Computed values

Crystal & Case & Theory & Remark & Mean length of the stretching bonds [Å] \\
\hline
(0001) surface of β-Si3N4 bearing 6.0 OH and 6.0 NH per square nanometer & band of the O-H stretch of hydrogen-bonded OH bonded to Si (one mode per cell) at the reacting site after the step O-H* + SiMe3(NMe2) → O-SiMe3* + HNMe2, cell area 1.5 nm² & DFT-PBEsol & the product may have lower forms & 1.000 \\